DFT results

PET-OMAD-S (machine-learned potential) predicts that MoPd2Si3 [Pmc21] has a shear modulus (Hill average) of 90.35 GPa, a Young's modulus (Hill average) of 233.0 GPa, a Poisson's ratio (Hill average) of 0.289, a longitudinal speed of sound in a polycrystal of 6.342 km/s, a transverse speed of sound in a polycrystal of 3.452 km/s and an elastic Debye temperature of 471.8 K.
Stillinger-Weber (force field) gives Zn4SeS3 [Cm] a shear modulus (Hill average) of 30.09 GPa, a Young's modulus (Hill average) of 80.15 GPa, a Poisson's ratio (Hill average) of 0.332, a longitudinal speed of sound in a polycrystal of 5.231 km/s, a transverse speed of sound in a polycrystal of 2.624 km/s and an elastic Debye temperature of 318.9 K.